We ran r2SCAN+rVV10 on polar orthorhombic (Pca21) ZrO2 with Bi on 6.25% of the cation sites and compensating vacancies on 1.56% of the O sites (stress-free, one quasi-random Zr30Bi2O63 cell, uniform polarization reversal with oxygen crossing the cation planes, through Pbcm) (remark: this method missed its lab check; real films switch at far lower fields) and found that its E_c,int from the path's maximum slope, forward direction is 14.4 MV/cm and its homogeneous-switching coercive field from the path's steepest slope, backward is 13.1 MV/cm.
When polar orthorhombic (Pca21) Hf0.5Zr0.5O2 ((001) film at 0% biaxial strain, one quasi-random Hf16Zr16O64 cell, uniform polarization reversal through the tetragonal structure) is calculated with r2SCAN+rVV10 (remark: this method missed its lab check; real films switch at far lower fields), the E_c,int from the path's maximum slope, forward direction is 14.7 MV/cm and the homogeneous-switching coercive field from the path's steepest slope, backward is 14.7 MV/cm.
We ran DFT (PBEsol) on Mg-Si co-doped wurtzite GaN with 8.33% Mg and 8.33% Si on the cation sites (σ = 0, Ga40Mg4Si4N48 SQS (one configuration), homogeneous P reversal, wurtzite → h-BN-like → inverted wurtzite) (remark: the same calculation in r2SCAN+rVV10 missed its lab check; real films switch at far lower fields) and found that its E_c,int from the path's maximum slope, forward direction is 40.4 MV/cm and its homogeneous-switching coercive field from the path's steepest slope, backward is 41.1 MV/cm.
We ran DFT-LDA on polar orthorhombic (Pca21) HfO2 with Be on 6.25% of the cation sites and compensating vacancies on 3.12% of the O sites (stress-free, one quasi-random Hf30Be2O62 cell, uniform polarization reversal with oxygen crossing the cation planes, through Pbcm) (remark: the same calculation in r2SCAN+rVV10 missed its lab check; real films switch at far lower fields) and found that its E_c,int from the path's maximum slope, forward direction is 23.4 MV/cm and its homogeneous-switching coercive field from the path's steepest slope, backward is 15.2 MV/cm.
When polar orthorhombic (Pca21) Hf0.5Zr0.5O2 with In on 12.5% of the cation sites and Nb on 12.5% of the cation sites (stress-free, one quasi-random Hf12Zr12In4Nb4O64 cell, uniform polarization reversal through the tetragonal structure) is calculated with DFT (PBEsol) (remark: the same calculation in r2SCAN+rVV10 missed its lab check; real films switch at far lower fields), the E_c,int from the path's maximum slope, forward direction is 9.2 MV/cm and the homogeneous-switching coercive field from the path's steepest slope, backward is 12.6 MV/cm.
We ran r2SCAN+rVV10 on La-substituted polar orthorhombic Hf0.5Zr0.5O2 with La on 6.25% of cation sites and 1.56% of the O sites vacant to compensate it (biaxially strained (+1%) (111) film, single Hf15Zr15La2O63 SQS, coherent polarization reversal by exchange of the polar and nonpolar spacer layers) (remark: this method missed its lab check; real films switch at far lower fields) and found that its E_c,int from the path's maximum slope, forward direction is 10.3 MV/cm and its homogeneous-switching coercive field from the path's steepest slope, backward is 4.9 MV/cm.
We ran DFT-LDA on Cd-substituted polar orthorhombic Hf0.5Zr0.5O2 with Cd on 3.12% of cation sites and 1.56% of the O sites vacant to compensate it (zero stress, one Zr16Hf15CdO63 SQS supercell, coherent switching, oxygen moving across the cation planes, Pbcm pathway) (remark: the same calculation in r2SCAN+rVV10 missed its lab check; real films switch at far lower fields) and found that its E_c,int from the path's maximum slope, forward direction is 16.7 MV/cm and its homogeneous-switching coercive field from the path's steepest slope, backward is 16.7 MV/cm.
We ran r2SCAN meta-GGA on Sr-substituted polar orthorhombic ZrO2 with Sr on 6.25% of cation sites and 3.12% of the O sites vacant to compensate it (zero stress, one Zr30Sr2O62 SQS supercell, coherent switching, oxygen moving across the cation planes, Pbcm pathway) (remark: the same calculation in r2SCAN+rVV10 missed its lab check; real films switch at far lower fields) and found that its E_c,int from the path's maximum slope, forward direction is 15.7 MV/cm and its homogeneous-switching coercive field from the path's steepest slope, backward is 15.7 MV/cm.
When hexagonal wurtzite GaN with a cation-site Mg fraction of 4.17% and an anion-site O fraction of 4.17% (σ = 0, Ga46Mg2N46O2 SQS (one configuration), homogeneous P reversal, wurtzite → h-BN-like → inverted wurtzite) is calculated with DFT (PBEsol) (remark: the same calculation in r2SCAN+rVV10 missed its lab check; real films switch at far lower fields), the E_c,int from the path's maximum slope, forward direction is 37.8 MV/cm and the homogeneous-switching coercive field from the path's steepest slope, backward is 37.8 MV/cm.
We ran DFT (PBEsol) on polar orthorhombic (Pca21) Hf0.5Zr0.5O2 with La on 12.5% of the cation sites and Nb on 12.5% of the cation sites (mechanically free, single SQS configuration Hf12Zr12La4Nb4O64, uniform polarization flip, spacer layers turn polar and polar layers turn into spacers) (remark: the same calculation in r2SCAN+rVV10 missed its lab check; real films switch at far lower fields) and found that its E_c,int from the path's maximum slope, forward direction is 4.3 MV/cm and its homogeneous-switching coercive field from the path's steepest slope, backward is 7.4 MV/cm.
When Sn-doped, O-deficient polar orthorhombic Pca2_1 HfO2 with Sn on 3.12% of cation sites and uncompensated vacancies on 3.12% of O sites (mechanically free, single SQS configuration Hf31SnO62, uniform polarization flip, spacer layers turn polar and polar layers turn into spacers) is calculated with r2SCAN meta-GGA (remark: the same calculation in r2SCAN+rVV10 missed its lab check; another path to the same state is lower; real films switch at far lower fields), the E_c,int from the path's maximum slope, forward direction is 12.4 MV/cm and the homogeneous-switching coercive field from the path's steepest slope, backward is 13.4 MV/cm.
When polar orthorhombic (Pca21) HfO2 with Al on 6.25% of the cation sites, compensating vacancies on 1.56% of the O sites and uncompensated vacancies on 1.56% of the O sites (stress-free, one quasi-random Hf30Al2O62 cell, uniform polarization reversal with oxygen crossing the cation planes, through Pbcm) is calculated with DFT-LDA (remark: the same calculation in r2SCAN+rVV10 missed its lab check; real films switch at far lower fields), the E_c,int from the path's maximum slope, forward direction is 19.6 MV/cm and the homogeneous-switching coercive field from the path's steepest slope, backward is 17.3 MV/cm.
We ran DFT-LDA on w-GaN:Er with Er at 25% of cation sites (σ = 0, Ga36Er12N48 SQS (one configuration), homogeneous P reversal, wurtzite → h-BN-like → inverted wurtzite) (remark: the same calculation in r2SCAN+rVV10 missed its lab check; real films switch at far lower fields) and found that its E_c,int from the path's maximum slope, forward direction is 27.3 MV/cm and its homogeneous-switching coercive field from the path's steepest slope, backward is 26.0 MV/cm.
We ran r2SCAN meta-GGA on polar orthorhombic (Pca21) ZrO2 with In on 6.25% of the cation sites and Nb on 6.25% of the cation sites (zero stress, one Zr28In2Nb2O64 SQS supercell, coherent switching, oxygen moving across the cation planes, Pbcm pathway) (remark: the same calculation in r2SCAN+rVV10 missed its lab check; real films switch at far lower fields) and found that its E_c,int from the path's maximum slope, forward direction is 14.3 MV/cm and its homogeneous-switching coercive field from the path's steepest slope, backward is 13.9 MV/cm.
When polar orthorhombic (Pca21) ZrO2 with Y on 6.25% of the cation sites and Nb on 6.25% of the cation sites ((001) film with ε_xx = ε_yy = -2% in the film plane, one Zr28Y2Nb2O64 SQS supercell, all polar units switched together via the tetragonal phase) is calculated with r2SCAN meta-GGA (remark: the same calculation in r2SCAN+rVV10 missed its lab check; real films switch at far lower fields), the E_c,int from the path's maximum slope, forward direction is 9.5 MV/cm and the homogeneous-switching coercive field from the path's steepest slope, backward is 9.4 MV/cm.
When polar orthorhombic (Pca21) HfO2 with Ba on 3.12% of the cation sites and compensating vacancies on 1.56% of the O sites ((111) film at -1% biaxial strain, one quasi-random Hf31BaO63 cell, uniform polarization reversal through the tetragonal structure) is calculated with DFT-LDA (remark: the same calculation in r2SCAN+rVV10 missed its lab check; real films switch at far lower fields), the E_c,int from the path's maximum slope, forward direction is 15.3 MV/cm and the homogeneous-switching coercive field from the path's steepest slope, backward is 8.4 MV/cm.
When lanthanum- and silicon-doped Pca2_1 Hf0.5Zr0.5O2 with the two dopants on 6.25% and 3.12% of the cation sites respectively and 1.56% of the O sites vacant for charge compensation (zero stress, one Zr15Hf14La2SiO63 SQS supercell, coherent switching, oxygen moving across the cation planes, Pbcm pathway) is calculated with r2SCAN+rVV10 (remark: this method missed its lab check; includes an atom's hop to another site; real films switch at far lower fields), the E_c,int from the path's maximum slope, forward direction is 17.3 MV/cm and the homogeneous-switching coercive field from the path's steepest slope, backward is 17.8 MV/cm.
When La/F co-substituted polar orthorhombic ZrO2, La at 3.12% of the cation sublattice and F at 1.56% of the anion sublattice (zero stress, one Zr31LaO63F SQS supercell, coherent switching, oxygen moving across the cation planes, Pbcm pathway) is calculated with r2SCAN+rVV10 (remark: this method missed its lab check; real films switch at far lower fields), the E_c,int from the path's maximum slope, forward direction is 13.3 MV/cm and the homogeneous-switching coercive field from the path's steepest slope, backward is 13.3 MV/cm.
We ran r2SCAN meta-GGA on Lu-substituted polar orthorhombic HfO2 with Lu on 12.5% of cation sites and 3.12% of the O sites vacant to compensate it (mechanically free, single SQS configuration Hf28Lu4O62, uniform polarization flip, spacer layers turn polar and polar layers turn into spacers) (remark: the same calculation in r2SCAN+rVV10 missed its lab check; real films switch at far lower fields) and found that its E_c,int from the path's maximum slope, forward direction is 9.9 MV/cm and its homogeneous-switching coercive field from the path's steepest slope, backward is 5.6 MV/cm.
When Sc-substituted polar orthorhombic ZrO2 with Sc on 6.25% of cation sites and 1.56% of the O sites vacant to compensate it (film orientation (001), biaxial strain 0%, one Zr30Sc2O63 SQS, switching path: uniform, via Pbcm, oxygen through the cation planes) is calculated with DFT-LDA (remark: the same calculation in r2SCAN+rVV10 missed its lab check; real films switch at far lower fields), the E_c,int from the path's maximum slope, forward direction is 15.9 MV/cm and the homogeneous-switching coercive field from the path's steepest slope, backward is 15.5 MV/cm.
When polar orthorhombic (Pca21) HfO2 ((001) film at -3% biaxial strain, uniform polarization reversal through the tetragonal structure) is calculated with DFT (PBEsol) (remark: the same calculation in r2SCAN+rVV10 missed its lab check; real films switch at far lower fields), the E_c,int from the path's maximum slope, forward direction is 20.5 MV/cm and the homogeneous-switching coercive field from the path's steepest slope, backward is 20.0 MV/cm.
We ran r2SCAN+rVV10 on w-Al0.75Sc0.25N:Ga with Ga at 50% of cation sites (σ = 0, Ga24Sc12Al12N48 SQS (one configuration), homogeneous P reversal, wurtzite → h-BN-like → inverted wurtzite) (remark: this method missed its lab check; real films switch at far lower fields) and found that its E_c,int from the path's maximum slope, forward direction is 24.9 MV/cm and its homogeneous-switching coercive field from the path's steepest slope, backward is 24.5 MV/cm.
We ran DFT (PBEsol) on yttrium- and gadolinium-doped Pca2_1 Hf0.5Zr0.5O2 with the two dopants on 3.12% and 3.12% of the cation sites respectively and 1.56% of the O sites vacant for charge compensation (zero stress, one Hf15Zr15YGdO63 SQS supercell, coherent switching, oxygen moving across the cation planes, Pbcm pathway) (remark: the same calculation in r2SCAN+rVV10 missed its lab check; real films switch at far lower fields) and found that its E_c,int from the path's maximum slope, forward direction is 17.4 MV/cm and its homogeneous-switching coercive field from the path's steepest slope, backward is 16.6 MV/cm.
We ran r2SCAN+rVV10 on Pb-substituted polar orthorhombic HfO2 with Pb on 6.25% of cation sites and 3.12% of the O sites vacant to compensate it (zero external stress, single Hf30Pb2O62 SQS cell, concerted ferroelectric switching via tetragonal geometry) (remark: this method missed its lab check; the tetragonal structure is distorted; real films switch at far lower fields) and found that its E_c,int from the path's maximum slope, forward direction is 22.5 MV/cm and its homogeneous-switching coercive field from the path's steepest slope, backward is 14.7 MV/cm.
When Ga-substituted polar orthorhombic Hf0.5Zr0.5O2 with Ga on 18.8% of cation sites and 4.69% of the O sites vacant to compensate it (zero stress, one Hf13Zr13Ga6O61 SQS supercell, coherent switching, oxygen moving across the cation planes, Pbcm pathway) is calculated with r2SCAN meta-GGA (remark: the same calculation in r2SCAN+rVV10 missed its lab check; real films switch at far lower fields), the E_c,int from the path's maximum slope, forward direction is 18.1 MV/cm and the homogeneous-switching coercive field from the path's steepest slope, backward is 18.9 MV/cm.
We ran DFT (PBEsol) on w-GaN:Sc with Sc at 33.3% of cation sites (Ga32Sc16N48 SQS (one configuration), (0001) film strained biaxially by +1%, homogeneous +P to -P or reverse switching through the layered hexagonal structure) (remark: the same calculation in r2SCAN+rVV10 missed its lab check; real films switch at far lower fields) and found that its E_c,int from the path's maximum slope, forward direction is 20.5 MV/cm and its homogeneous-switching coercive field from the path's steepest slope, backward is 20.5 MV/cm.
When the polar Pca2₁ phase of Hf0.5Zr0.5O2 with 18.8 cat.% Ti (zero stress, one Hf13Zr13Ti6O64 SQS supercell, coherent switching, oxygen moving across the cation planes, Pbcm pathway) is calculated with DFT-LDA (remark: the same calculation in r2SCAN+rVV10 missed its lab check; real films switch at far lower fields), the E_c,int from the path's maximum slope, forward direction is 13.7 MV/cm and the homogeneous-switching coercive field from the path's steepest slope, backward is 13.7 MV/cm.
When Sr-substituted polar orthorhombic HfO2 with Sr on 3.12% of cation sites and 1.56% of the O sites vacant to compensate it (biaxially strained (+1%) (111) film, single Hf31SrO63 SQS, coherent polarization reversal by exchange of the polar and nonpolar spacer layers) is calculated with r2SCAN meta-GGA (remark: the same calculation in r2SCAN+rVV10 missed its lab check; another path to the same state is lower; real films switch at far lower fields), the E_c,int from the path's maximum slope, forward direction is 12.1 MV/cm and the homogeneous-switching coercive field from the path's steepest slope, backward is 10.6 MV/cm.
We ran r2SCAN meta-GGA on Ni-substituted polar orthorhombic ZrO2 with Ni on 3.12% of cation sites and 1.56% of the O sites vacant to compensate it (zero stress, one Zr31NiO63 SQS supercell, coherent switching, oxygen moving across the cation planes, Pbcm pathway) (remark: the same calculation in r2SCAN+rVV10 missed its lab check; real films switch at far lower fields) and found that its E_c,int from the path's maximum slope, forward direction is 14.3 MV/cm and its homogeneous-switching coercive field from the path's steepest slope, backward is 14.3 MV/cm.
We ran r2SCAN meta-GGA on Bi-substituted polar orthorhombic Hf0.5Zr0.5O2 with Bi on 18.8% of cation sites and 4.69% of the O sites vacant to compensate it (mechanically free, single SQS configuration Hf13Zr13Bi6O61, uniform polarization flip, spacer layers turn polar and polar layers turn into spacers) (remark: the same calculation in r2SCAN+rVV10 missed its lab check; includes an atom's hop to another site; real films switch at far lower fields) and found that its E_c,int from the path's maximum slope, forward direction is 9.8 MV/cm and its homogeneous-switching coercive field from the path's steepest slope, backward is 4.8 MV/cm.
We ran r2SCAN meta-GGA on Ca-Ta co-doped wurtzite GaN with 4.17% Ca and 2.08% Ta on the cation sites (σ = 0, Ga45Ca2TaN48 SQS (one configuration), homogeneous P reversal, wurtzite → h-BN-like → inverted wurtzite) (remark: the same calculation in r2SCAN+rVV10 missed its lab check; real films switch at far lower fields) and found that its E_c,int from the path's maximum slope, forward direction is 36.8 MV/cm and its homogeneous-switching coercive field from the path's steepest slope, backward is 36.8 MV/cm.
We ran DFT-LDA on polar orthorhombic (Pca21) Hf0.5Zr0.5O2 with Lu on 12.5% of the cation sites and Ta on 12.5% of the cation sites (zero stress, one Hf12Zr12Lu4Ta4O64 SQS supercell, coherent switching, oxygen moving across the cation planes, Pbcm pathway) (remark: the same calculation in r2SCAN+rVV10 missed its lab check; real films switch at far lower fields) and found that its E_c,int from the path's maximum slope, forward direction is 17.3 MV/cm and its homogeneous-switching coercive field from the path's steepest slope, backward is 18.3 MV/cm.